Calculated properties

compound & space group & functional & result \\
\hline
arsenic pentafluoride (AsF5) & I4/m & r²SCAN + spin-orbit coupling & VB spin splitting 0.00 meV; VB spin-splitting coefficient α 0.00 eV Å; conduction band spin-splitting energy 0.00 meV; conduction-band spin-splitting coefficient α 0.00 eV Å \\
C15H10BF2N3O2 & P-1 & r²SCAN + spin-orbit coupling & VB spin splitting 0.00 meV; VB spin-splitting coefficient α 0.00 eV Å; conduction band spin-splitting energy 0.00 meV; conduction-band spin-splitting coefficient α 0.00 eV Å \\
Cs3BaGe2Cl9 & P-3m1 & r²SCAN + spin-orbit coupling & VB spin splitting 0.00 meV; VB spin-splitting coefficient α 0.00 eV Å; conduction-band spin-orbit splitting ΔSO 0.19 eV; conduction band spin-splitting energy 0.00 meV; conduction-band spin-splitting coefficient α 0.00 eV Å \\
Ag4SF & P-1 & r²SCAN + spin-orbit coupling & VB spin splitting 0.00 meV; VB spin-splitting coefficient α 0.00 eV Å; conduction band spin-splitting energy 0.00 meV; conduction-band spin-splitting coefficient α 0.00 eV Å \\
ZrH2I2Br2 & C2/m & r²SCAN + spin-orbit coupling & VB spin splitting 0.00 meV; VB spin-splitting coefficient α 0.00 eV Å; conduction band spin-splitting energy 0.00 meV; conduction-band spin-splitting coefficient α 0.00 eV Å \\
lithium radium arsenide (Li4RaAs2) & R-3m & r²SCAN + spin-orbit coupling & VB spin splitting 0.00 meV; VB spin-splitting coefficient α 0.00 eV Å; conduction band spin-splitting energy 0.00 meV; conduction-band spin-splitting coefficient α 0.00 eV Å \\
Sr8Ge3N4 & Cc & r²SCAN + spin-orbit coupling & VB spin splitting 0.00 meV; conduction band spin-splitting energy 0.00 meV \\
Hf2ZrNi4Bi4 intermetallic & I-42m & r²SCAN + spin-orbit coupling & VB spin splitting 31 meV; VB spin-splitting coefficient α 0.52 eV Å; conduction band spin-splitting energy 0.00 meV \\
La5Si2BO13 & Pm & r²SCAN + spin-orbit coupling & VB spin splitting 0.00 meV; conduction band spin-splitting energy 0.00 meV \\
Sr2PtTeO6 & C2/m & r²SCAN + spin-orbit coupling & VB spin splitting 0.00 meV; VB spin-splitting coefficient α 0.00 eV Å; conduction band spin-splitting energy 0.00 meV; conduction-band spin-splitting coefficient α 0.00 eV Å \\
C24H46Cl2P2Pd & P-1 & r²SCAN + spin-orbit coupling & VB spin splitting 0.00 meV; VB spin-splitting coefficient α 0.00 eV Å; conduction band spin-splitting energy 0.00 meV; conduction-band spin-splitting coefficient α 0.00 eV Å \\
indium tantalum fluoride (InTaF6) & R-3m & r²SCAN + spin-orbit coupling & VB spin splitting 0.00 meV; VB spin-splitting coefficient α 0.00 eV Å; conduction-band spin-orbit splitting ΔSO 0.43 eV; conduction band spin-splitting energy 0.00 meV; conduction-band spin-splitting coefficient α 0.00 eV Å \\
hafnium trisulfide (HfS3) & P2_1/m & r²SCAN + spin-orbit coupling & VB spin splitting 0.00 meV; VB spin-splitting coefficient α 0.00 eV Å; conduction band spin-splitting energy 0.00 meV; conduction-band spin-splitting coefficient α 0.00 eV Å \\
digallium tritelluride (Ga2Te3) & Cc & r²SCAN + spin-orbit coupling & VB spin splitting 0.00 meV; VB spin-splitting coefficient α 0.12 eV Å; conduction band spin-splitting energy 24 meV \\
cesium thallium fluoride (Cs3TlF6) & I4/mmm & r²SCAN + spin-orbit coupling & VB spin splitting 0.00 meV; VB spin-splitting coefficient α 0.00 eV Å; conduction band spin-splitting energy 0.00 meV; conduction-band spin-splitting coefficient α 0.00 eV Å \\
ordered K0.5Na0.5AsO3 & C2/c & r²SCAN + spin-orbit coupling & VB spin splitting 0.00 meV; VB spin-splitting coefficient α 0.00 eV Å; conduction band spin-splitting energy 0.00 meV; conduction-band spin-splitting coefficient α 0.00 eV Å \\
C9H7FO4 & P-1 & r²SCAN + spin-orbit coupling & VB spin splitting 0.00 meV; VB spin-splitting coefficient α 0.00 eV Å; conduction band spin-splitting energy 0.00 meV; conduction-band spin-splitting coefficient α 0.00 eV Å \\
Ag2BiAsS4 & Imma & r²SCAN + spin-orbit coupling & VB spin splitting 0.00 meV; VB spin-splitting coefficient α 0.00 eV Å; conduction band spin-splitting energy 0.00 meV; conduction-band spin-splitting coefficient α 0.00 eV Å \\
orthorhombic LuGaO3 & - & r²SCAN + spin-orbit coupling & VB spin splitting 0.00 meV; VB spin-splitting coefficient α 0.00 eV Å; conduction band spin-splitting energy 0.00 meV; conduction-band spin-splitting coefficient α 0.00 eV Å \\
LiZnVO4 & Imma & r²SCAN + spin-orbit coupling & VB spin splitting 0.00 meV; VB spin-splitting coefficient α 0.00 eV Å; conduction band spin-splitting energy 0.00 meV; conduction-band spin-splitting coefficient α 0.00 eV Å \\
rubidium strontium lanthanum bromide (RbSrLaBr6) & P-31c & r²SCAN + spin-orbit coupling & VB spin splitting 0.00 meV; VB spin-splitting coefficient α 0.00 eV Å; conduction band spin-splitting energy 0.00 meV; conduction-band spin-splitting coefficient α 0.00 eV Å \\
barium tin telluride (Ba4SnTe5) & I4 & r²SCAN + spin-orbit coupling & VB spin splitting 110 meV; conduction band spin-splitting energy 0.00 meV \\
RbP2IO8 & C2/m & r²SCAN + spin-orbit coupling & VB spin splitting 0.00 meV; VB spin-splitting coefficient α 0.00 eV Å; conduction band spin-splitting energy 0.00 meV; conduction-band spin-splitting coefficient α 0.00 eV Å \\
Sr3TcH7 & P63/mmc & r²SCAN + spin-orbit coupling & VB spin splitting 0.00 meV; VB spin-splitting coefficient α 0.00 eV Å; conduction band spin-splitting energy 0.00 meV; conduction-band spin-splitting coefficient α 0.00 eV Å \\